Compound, Space group, System, Method, Result
Cl, Pbca, at a pressure of 8 GPa, HSE06+D3, longest distance from Cl to its first shell of neighbours 1.960 Å; change in volume -37.46 %
eriochalcite (H4CuO2Cl2), -, at a pressure of 5 GPa, r2SCAN+D3(BJ), longest distance from Cl to its first shell of neighbours 2.289 Å; change in volume -12.72 %
YBrClI, P-1, +1% [010] uniaxial strain, r2SCAN+D3(BJ), longest distance from Cl to its first shell of neighbours 3.456 Å; mean transverse strain -0.461 %
Ag3Te6BrCl2, P1, -, PBEsol, longest distance from Cl to its first shell of neighbours 2.910 Å
C9H4Cl3IO, P-1, -, r2SCAN+D3(BJ), longest distance from Cl to its first shell of neighbours 1.729 Å
C5H12Cl2N2Pd, P2_12_12_1, at a pressure of 3 GPa, r2SCAN+rVV10, longest distance from Cl to its first shell of neighbours 2.764 Å; change in volume -11.87 %
Si2HCl5, P21/c, +1.2% uniaxial strain along [001], HSE06+D3, longest distance from Cl to its first shell of neighbours 2.038 Å
C12H12Br2Cl2AuN2, P-1, +1.2% [100] uniaxial strain, r2SCAN+D3(BJ), longest distance from Cl to its first shell of neighbours 1.720 Å
Ce2O2Cl5, Cmmm, "(010) biaxial strain, ε = -0.75%", r2SCAN, longest distance from Cl to its first shell of neighbours 3.510 Å; strain normal to the (010) plane 0.340 %
ScICl, P1, -0.75% biaxial strain in the (001) plane, r2SCAN+D3(BJ), longest distance from Cl to its first shell of neighbours 2.777 Å; strain normal to the (001) plane 0.452 %
Na4GaCl5, C2/m, "(001) biaxial strain, ε = -2%", HSE06, longest distance from Cl to its first shell of neighbours 2.977 Å; strain normal to the (001) plane 1.561 %
C14H8ClNO2, P2_12_12_1, at a pressure of 1.5 GPa, r2SCAN+D3(BJ), longest distance from Cl to its first shell of neighbours 1.727 Å; change in volume -8.963 %